PET-OMat-S (machine-learned potential) predicts that PtNiSiGe (P2_1) has a heat of formation of -0.45 eV atom⁻¹.
SevenNet-0 (machine-learned potential) gives Sc2InAlGaN5 (Imm2) a heat of formation of -0.92 eV atom⁻¹.